DFT results

crystal	symmetry	system	measured	method	remark	result
Al2SiB2	P3m1	-	-	r2SCAN	-	mean atomic volume 12 Å³/atom
SbBrF2	Cmc21, #36	-	-	r2SCAN+D4	-	E_form -1.9 eV/atom
copper monoxide	P42/m, #84	temperature: 300	-	Boltzmann equation in r2SCAN+U	-	mean relative phonon linewidth at 300 K (BTE, r2SCAN+U) 0.92 %; relative contribution of phonon coherences to the lattice thermal conductivity at 300 K (BTE, r2SCAN+U) 1.61 %
Mg3HfTaN5	P-1	-	-	HSEsol	-	net spin moment 0.0 Bohr magnetons per atom
LiSr2Ac3Al2Ta2O15	R-3c, #167	-	-	HSE06	-	computed smallest direct gap 5.36 eV
pyrite-type GeN2	Pa-3	-	-	HSE06	-	computed band gap 3.9 eV
KNiO2	C2/m, #12	-	-	r2SCAN+U	-	computed band gap 1.0 eV
K6Ta3Nb3O12(BO3)4	Pm	-	-	r2SCAN	-	G 56 GPa; modulus of elasticity in tension 149 GPa
lithium scandium oxide(101) surface	Pnma, #62	-	-	r2SCAN+rVV10	-	ionization potential (IP) 4.8 eV
YGe3(131) surface	Cmcm, #63	-	-	r2SCAN+rVV10	-	surface energy 1.1 J/m^2
Ba3Pt4As4	Immm, #71	-	-	r2SCAN	-	E_form -1.0 eV/atom
Sc3SiS2	Immm, #71	-	-	r2SCAN	-	mean atomic volume 19 Å³/atom
Pt2GeS6	P-31m, #162	-	-	r2SCAN+rVV10	-	theoretical density 6.18 g/cc; ΔE vs. competing phases -28 meV/atom; cohesive energy 4.32 eV/atom
CaPtSn	F-43m	-	-	r2SCAN, for the best-conducting or the mean polarisation	above a zero of ε1 at 2.20 eV that is too damped to count	lowest plasmon energy ħω_p (highest-conductivity or averaged polarization) 6.23 eV
rutile hafnium dioxide	P42/mnm, #136	-	HfO2 (phase not stated): refractive index 1.95 (infrared)	PBE0, of the electrons alone, at long wavelengths	-	optical birefringence 0.116; RI 2.018
LiInTe2	I-42d	temperature: 300	-	Boltzmann equation in PET-MAD, on a structure that the potential relaxed and DFT didn't	-	off-diagonal share of the lattice thermal conductivity at 300 K in an MLIP-based BTE calculation 1.38 %; relative weight of the four-phonon channel in the scattering of phonons that carry heat, from MLIP-based Boltzmann transport at 300 K 22.3 %; phonon MFP at 50% of cumulative κL at 300 K from the Boltzmann transport equation with an MLIP 121.4 nm; κL along a at 300 K (MLIP, BTE) 4.31 W m⁻¹ K⁻¹; lattice thermal conductivity along the b axis at 300 K from the Boltzmann transport equation with a machine-learning potential 4.31 W m⁻¹ K⁻¹; κph ∥ c (300 K, BTE, ML potential) 5.80 W m⁻¹ K⁻¹